According to r²SCAN+rVV10, Ag2Nb3O7F3 (space group P21) has a net magnetic moment μ of 0.00 Bohr magnetons per atom. According to r²SCAN+rVV10, Ge4Se (space group Cmcm, #63) has a net magnetic moment μ of 0.00 Bohr magnetons per atom.